First-principles data

An arsenic substitutional on oxygen in beta-Ga2O3 (C2/m) (on O bonded to 3 Ga at 1.91 Å on average, magnetization 1 μB per cell at charge +2 and 0 μB per cell at charge +1, not the lowest-energy form at charge +1) was studied in DD-r2SCAN (remark: one charge is never the lowest (negative U); the host also self-traps holes; such barriers missed their lab check, and real ones can be far lower), where its hole capture barrier Eb (classical, CCD, initial charge state q = +1) equals 0.78 eV and its non-radiative hole-capture barrier by Marcus theory, starting from charge state +1 equals 0.64 eV.
Within HSE06, Si on C's site near the interface of SiO2 on 4H-SiC(11-20) (2.0 Å into the 4H-SiC from interface 2, at a site bonded to 4 Si) (remark: one site in one model) is found to have a net magnetic moment (spin only) in charge state +1 of 1 Bohr magnetons, a shortest bond length of the Si atom, to O, charge state +1 of 1.947 Å, an IAO partial charge on Si (charge state +1) of 0.33 e and a Hirshfeld spin moment of the Si atom carrying the most spin, charge state +1 of 0.20 Bohr magnetons.
The mean line of the regular Ti atoms inside the electrode in a stack of amorphous Ta2O5 capacitor with TiN(001) electrodes and 5.2 excess O atoms per nm² was studied in PBEsol on r2SCAN geometries (remark: one small model of the interface), where its standard deviation of the initial-state Ti 2p core-level shift across atoms equals 0.02 eV.
Within transition-state theory on rev-vdW-DF2//r2SCAN+rVV10, the reaction H2 → H* + H* on pristine (110) surface of NiAl (0.92 nm² supercell, gas pressure 10 Pa) (remark: r2SCAN+rVV10 missed its lab check on barriers; assumes that the H is carried off) is found to have a log10 of the site-normalized net reaction rate in s⁻¹ at 150 °C, with competing channels neglected of 1.1, a log10 of the site-normalized net reaction rate in s⁻¹ at 250 °C, with competing channels neglected of 1.5, a log10 of the site-normalized net reaction rate in s⁻¹ at 350 °C, with competing channels neglected of 1.8 and a log10 of the site-normalized net reaction rate in s⁻¹ at 450 °C, with competing channels neglected of 2.1.
Within PBE0-D3(BJ)//ωB97X-D3(BJ), the gas-phase dissociation Ge(OH)(acac) → Ge(acac) + OH (acac: acetylacetonato) (remark: not checked against measurements) is found to have a D_0 of 4.26 eV.
A C atom (in C2F3O2, which has no bond to the surface; bonded to 2 O and C) of reacted CF3COOH (split into C2F3O2 (with no bond to the surface) and H (on N)) on (0001) surface of β-Si3N4 with NH2 and NH coverages of 6.0 and 6.0 nm⁻² (areal coverage of 0.67 per square nanometer) was studied in r2SCAN on r2SCAN+rVV10 geometries (remark: other products may be lower; less sure, as electrons probably drifted into a level that the hole pulls down), where its Q_Bader of C (final state, incl. core-hole charge) equals 0.62 e and its adsorbate Bader electron gain in the core-hole state (overstates charge transfer) equals 0.14.
cubic Lu3SnC (Pm-3m) (r2SCAN-optimized geometry) was studied in r2SCAN + SOC, where its specific Sharvin conductance, (001) plane equals 0.389 ×10¹⁵ S/m², its specific Sharvin conductance, (110) plane equals 0.348 ×10¹⁵ S/m² and its specific Sharvin conductance, (111) plane equals 0.345 ×10¹⁵ S/m².
the Hf adatom on Hf/Si-terminated C49 HfSi2(001) (ideal cut) was studied in PBEsol + transition-state theory with r2SCAN vibrations (remark: the same calculation in r2SCAN missed its lab check on pure metals' adatoms; its lowest form is Hf on Si's site plus Si adatom; a lower path may exist; uses lower magnetic states in which it wasn't relaxed; this ideal face wouldn't be stable in equilibrium), where its lg D_defect (D in cm²/s, 300 °C, along [100]) equals -14.0, its log10(δD_s / cm³ s⁻¹) at 100 °C along [100], stoichiometric crystal equals -55.3, its log10(δD_s / cm³ s⁻¹) at 300 °C along [100], stoichiometric crystal equals -39.2 and its log10(δD_s / cm³ s⁻¹) at 400 °C along [100], stoichiometric crystal equals -34.8.